First-principles data

Ta$_{2}$Cu [Fmmm] was studied in HSE06, where its density of states within about 0.2 eV of the Fermi level equals 0.567 states/eV per atom, its mean Fermi velocity equals 5.417 10⁵ m/s, its shear modulus (Hill average) equals 57.38 GPa, its Young's modulus (Hill average) equals 155.4 GPa, its Poisson's ratio (Hill average) equals 0.354 and its longitudinal speed of sound in a polycrystal equals 4.172 km/s. Within BEEF-vdW, Y$_{2}$PdAg [Fm$\bar{3}$m] is found to have a density of states within about 0.2 eV of the Fermi level of 0.761 states/eV per atom and a mean Fermi velocity of 4.977 10⁵ m/s.